Simulation summary

We ran WC on SnCa3F2 in Cmcm (-0.8% equibiaxial strain in (001)) and found that its calculated minimum direct energy gap is 0.956 eV. When Zn4Hg2S5Se in R3m is calculated with Stillinger-Weber (force field), the bulk modulus K is 83 GPa. When CdAl4As4Se in R3m is calculated with GGA-PBEsol, the total (electronic + ionic) dielectric constant is 11.6. We ran rVV10 on CdSrAsI in R-3m (-2% equibiaxial strain in (0001)) and found that its energy relative to the unstrained structure is 5.692 meV/atom and its mean in-plane stress σ_∥ (positive = tensile) is -1.424 GPa. We ran r2SCAN+D3(BJ) on Al2S2IBr in Cm (remark: doubtful) and found that its m_e* is 0.56 m₀. We ran DD-r2SCANH on HfAg3LiSe4 in P-43m and found that its calculated band gap is 2.69 eV. When ZnCdSe2 in P6_3mc is calculated with HSE (remark: doubtful: it includes the strain energy of another functional's geometry), the E_form is -0.78 eV/atom. We ran MACE-MPA-0 (machine-learned potential) on Sr2CaSnO in P4/mmm and found that its mean atomic volume is 25.9 Å3/atom. We ran PET-MAD-S 1.6+D3(BJ) (machine-learned potential) on Zn5HgS4Te2 in R3 and found that its mean atomic volume is 23.0 Å3/atom. When Co4Zn in I4/m is calculated with LDA (VWN), the DOS within ~0.2 eV of E_F is 1.258 states/eV per atom, the spin polarization ratio near the Fermi energy is -67.70 % and the maximum atom-resolved spin moment is 1.521 Bohr magnetons. We ran GGA-PBEsol on KCsTe in F-43m and found that its Voigt–Reuss–Hill shear modulus is 4.43 GPa, its polycrystalline Young's modulus (Hill) is 11.90 GPa, its C11 is 20.50 GPa, its C12 is 8.78 GPa and its C44 is 3.67 GPa. We ran PET-MAD-S 1.6 (machine-learned potential) on RhSrKF6 in P312 and found that its Voigt–Reuss–Hill shear modulus is 16.97 GPa, its polycrystalline Young's modulus (Hill) is 46.05 GPa, its C11 is 82.63 GPa, its C12 is 55.96 GPa, its C13 is 45.98 GPa and its C33 is 51.28 GPa.